Calculated properties

[HSE06] germanium dangling bond back-bonded to three germanium atoms near the interface of Al2O3 with Ge(001), 0.7 Å into the Ge from interface 1, the upper (001) face of Ge against Al2O3, total charge +1, reaction: Ge-H → bare Ge + H in a nearby bond (remark: one path at one site in one model; the bonds that change differ from those named; an end point may not be fully relaxed; more than one step, with one saddle converged; not checked against measurements): energy of the transition state relative to the neutral passivated site alone and a hole at the valence edge of Ge = 0.84 eV